Computed values

Crystal  Space group  System  Functional  Remark  Result
FeZn<sub>6</sub>  Fm-3m, cubic  +3% (111) biaxial strain, out-of-plane dimension fixed  PBEsol+DMFT  -  highest long-lived on-site d-electron moment in the paramagnetic (PM) phase 0.577 Bohr magnetons; largest instantaneous d-shell magnetic moment 1.783 Bohr magnetons; quasiparticle mass renormalisation 1.468
AuInS<sub>2</sub>  P4<sub>2</sub>/m, tetragonal  (001) in-plane biaxial strain of -0.5%  GGA-PBEsol  doubtful: it relaxed to a cell whose proportions differ from the given one's by over 8%  electron band mass 0.90 m_0